Calculated properties

Calculations on a 2D form of Mo1 Nb1 Se4 with DFT (r2SCAN) yield a density of states N(E) averaged over approximately EF ± 0.2 eV of 0.584 states/eV per atom.
With MACE-MPA-0 (machine-learned potential), we obtain for tetragonal C1 Na1 P1 Ti2 (space group #99) a softest optical mode frequency at q = 0 (negative if unstable) of 94.53 1/cm.
With SevenNet-l3i5 (machine-learned potential), we obtain for rhombohedral Al4 Ni1 Ru1 (space group #166) a Hill shear modulus of 18.57 GPa, a modulus of elasticity (Hill average) of 52.32 GPa, a c11 of 115.6 GPa, a c12 of 79.64 GPa, a c13 of 85.47 GPa and a c33 of 132.8 GPa.
With DFT (PBEsol), we obtain for orthorhombic sodium iron trifluoride (space group #63) (alternating spin-up and spin-down (001) planes) a net spin moment of 0.00 μB per atom.
Calculations on tetragonal nickel monoaluminide (space group #123) (using the TiAl cell parameters) with DFT (PBEsol) yield a mean distance to the closest neighbouring atom of 2.797 Å and an average nearest-neighbor distance at the 12-coordinate Ni site of 2.815 Å.
Calculations on orthorhombic ordered TiSi0.5Ge1.5 (space group #21) with MACE-MPA-0 (machine-learned potential) yield a V/N of 15.5 Å³ per atom.
Calculations on rhombohedral Al1 In1 O3 (space group #160) with DFT-LDA (remark: doubtful: it includes the strain energy of another functional's geometry) yield a formation enthalpy of -2.60 eV/atom.
Calculations on trigonal Cr1 Cu1 Se1 Te1 (space group #156) (under uniaxial strain of -0.8% in the [0001] direction) with DFT (PBEsol) (remark: doubtful) yield a mean ε_trans of 0.322 %.
Calculations on VGa2 (space group P6222) with WC yield a density of states N(E) averaged over approximately EF ± 0.2 eV of 0.858 states/eV per atom.
With DFT (PBEsol), we obtain for tetragonal O6 Sr2 Ti1 Zr1 (space group #87) (remark: doubtful) an effective mass of electrons of 0.75 m0.
Calculations on cubic Li2 Te4 Zn3 (space group #215) (under biaxial strain of -0.8% in the (111) plane) with DFT (PBEsol) yield a cell length a of 6.140 Å, a calculated density of 5.168 g/cc, a mean distance to the closest neighbouring atom of 2.651 Å, a shortest Te nearest-neighbour distance of 2.639 Å, a longest Te–X distance (X = first-shell neighbor) of 2.681 Å and a lattice strain Δd/d0 of the (111) planes of 0.568 %.
Calculations on orthorhombic N3 Sc2 Y1 (space group #71) (under uniaxial strain of -0.5% in the [100] direction) with DFT (r2SCAN) yield a softest optical mode frequency at q = 0 (negative if unstable) of 170.6 1/cm.